Calculated properties

1. BaRhO<sub>2</sub> (space group Cmcm): mBEEF density of states N(E) averaged over approximately E<sub>F</sub> ± 0.2 eV 0.444 states/eV per atom